Calculated properties

Formula & Symmetry & Case & Theory & Result \\
\hline
MgCdZn2Se4 & Pm & +0.8% (001) biaxial strain & DFT-PBE & distance from zinc to the furthest atom in its first coordination sphere 2.547 Å; out-of-plane strain ε⊥ for the (001) orientation -0.724 % \\
ZnB4Ge & Pmmm & at p = 6 GPa & DFT-PBEsol & distance from zinc to the furthest atom in its first coordination sphere 2.451 Å; relative change in volume ΔV/V0 -3.905 % \\